[rigid-ion Morse (force field)] SrLiCuO2 [Imma], 1 + 1 superlattice (remark: doubtful: it relaxed to a cell whose proportions differ from the given one's by over 8%): arithmetic mean of the Voigt and Reuss shear moduli = 27.70 GPa, isotropic Young's modulus in the Voigt–Reuss–Hill (VRH) scheme = 72.39 GPa, highest zone-center phonon frequency of the computed cell = 965.4 1/cm, Hill-averaged Poisson ratio = 0.307, polycrystalline longitudinal sound velocity = 4.655 km/s, shear sound speed (polycrystalline) = 2.458 km/s
[r²SCAN] Ca2SiGeO6 [No. 166], periodic 2/2 multilayer: formation energy = -2.75 eV/atom
[DFT-LDA] NiAs-type TiS: density of states N(E) averaged over approximately EF ± 0.4 eV = 0.545 states/eV per atom
[HSE] intermetallic BaSrZn4Bi4 [No. 123], periodic 1/1 multilayer (remark: doubtful: it includes the strain energy of another functional's geometry): formation energy = -0.40 eV/atom